{"formula": "Fe₂AlB₂ MAB phase", "case": "dilute substitutional O impurity at the B site", "xc": "r²SCAN", "enthalpy of dissolution per solute atom at saturation [eV]": 5.71, "ΔV on adding the solute [Å³ per solute atom]": 4.8}
{"formula": "Bi2MgO5", "sg": "Pbca", "case": "self-trapped electron", "xc": "r²SCAN", "remark": "no self-trapped carrier was found", "polaron binding energy [eV]": 0.00}
{"formula": "Ni-Hg compound NiHg₄", "sg": "Im3̄m", "case": "(100) facet, outermost layer a half layer of Hg, subsurface Ni", "xc": "r²SCAN", "electron work function [eV]": 3.97}
{"formula": "Cs₃PuO₄(OH)₂·3H₂O", "sg": "C2/c", "case": "(100) facet, outermost layer a half layer of CsO, subsurface H", "xc": "r²SCAN", "surface energy [J m-2]": 0.27}
{"formula": "IrSbAs", "sg": "P2₁/c", "case": "substitutional C impurity at the As site", "xc": "r2SCAN with HSE06 band edges", "remark": "further charges may be stable", "(1+/1−) transition level above the valence band [eV]": 0.44, "(1+/1−) transition level below the conduction band [eV]": 0.83}
{"formula": "In₆TeO₁₂", "sg": "R3̄", "case": "Te-on-In antisite, growth conditions giving the lowest defect formation energy", "xc": "r2SCAN with HSE06 band edges", "remark": "further charges may be stable", "defect formation energy with E_F halfway between the VBM and CBM [eV]": -1.31}
{"formula": "Cd₃Se₂S", "sg": "Cc", "case": "S-site vacancy", "xc": "HSE", "remark": "further charges may be stable", "(2+/0) transition level above the valence band [eV]": 1.17, "(2+/0) transition level below the conduction band [eV]": 0.52}
{"formula": "wurtzite BeO", "sg": "P63mc", "case": "B on Be's site next to Li on Be's site", "xc": "PBE0", "remark": "some electrons of B_Be–Li_Be(-4) may be the host's own; B_Be–Li_Be(-4) may not be converged", "(2−/4−) transition level above the valence band [eV]": 9.39}
{"formula": "nickel trifluoride (NiF₃)", "sg": "R3̄", "case": "(101̄1) facet, outermost layer F, subsurface Ni and, on the other side, outermost layer F, subsurface F and Ni", "xc": "r2SCAN+U", "remark": "The electron affinity lies outside the usual range, so it may be wrong", "averaged surface energy E_surf [J m-2]": 0.90, "E_SS − E_V (filled surface states) [eV]": 0.65, "average of the principal surface stresses (mean of both faces, tension positive) [N/m]": -0.1}
{"formula": "scandium tantalum nitride (ScTaN₂)", "sg": "P6₃/mmc", "case": "(101̄1) facet, outermost layer Ta, subsurface N and Sc and, on the other side, outermost layer N, subsurface Sc", "xc": "r²SCAN", "averaged surface energy E_surf [J m-2]": 2.56, "average of the principal surface stresses (mean of both faces, tension positive) [N/m]": 2.6}
{"formula": "disilicon dinitride oxide (Si₂N₂O)", "sg": "Cmc2₁", "case": "N-on-O antisite neighboring a N-on-O antisite", "xc": "r²SCAN", "metastable (0/1−) acceptor level above the valence band [eV]": 1.71, "metastable (1−/2−) double acceptor level above the valence band [eV]": 2.08}
{"formula": "W2C", "sg": "Pbcn", "case": "dilute Sr solute on W's site", "xc": "r²SCAN", "remark": "with a chemical potential of 0.0 eV for the replaced atom", "heat of solution ΔH_sol from the pure element [eV]": 3.69}
{"formula": "Ca₂TiSnSi₂O₁₀", "sg": "P1̄", "case": "substitutional Al impurity at the Si site", "xc": "r2SCAN with HSE06 band edges", "ZPL (e⁻ capture at q = 0) [eV]": 3.79, "reorganization energy for electron capture by the q = 0 defect [eV]": 1.36, "mean energy of the phonons coupled to electron capture by a center of charge 0 [meV]": 62, "lower-bound Huang-Rhys factor for capture of an electron by the defect with charge 0": 21.8, "classical barrier for electron capture by multiphonon emission at a center of charge 0 [eV]": 1.09, "emission peak energy for radiative electron capture in charge state 0 [eV]": 2.44}
{"formula": "barium tin telluride (Ba₅SnTe₆)", "sg": "C2/m", "case": "Sn-on-Te antisite, 4i site at (0.26, 0, 0.74)", "xc": "HSE", "remark": "further charges may be stable", "(1−/2−) double acceptor level above the valence band [eV]": 1.67, "(1−/2−) double acceptor level below the conduction band [eV]": 0.63}
{"formula": "strontium calcium phosphide (SrCa₂P₂)", "sg": "P3̄m1", "case": "Ca-site vacancy, growth conditions giving the lowest defect formation energy", "xc": "r2SCAN+rVV10 with HSE06 band edges", "E_f(q = -2, E_F = E_VBM) [eV]": 4.22}
{"formula": "aluminum hydroxide (Al(OH)₃)", "sg": "P2₁/c", "xc": "r2SCAN+rVV10", "E_exfol [meV/Å^2]": 48.3, "E_exf [meV per atom]": 75, "monolayer ionization energy [eV]": 6.29, "E_vac − E_CBM (monolayer) [eV]": 0.91}